DFT results

Within GFN1-xTB (tight binding), Si8Ge3C (space group Pm) (remark: doubtful: the cell and its end members may not have kept one structure) is found to have an energy of mixing from Si2C and Si2Ge in the Pm structure of 119.2 meV/atom.
Si4GeC (space group Pm) was studied in PBEsol (remark: doubtful: the cell and its end members may not have kept one structure), where its energy of mixing from Si2C and Si2Ge in the Pm structure equals 10.71 meV/atom.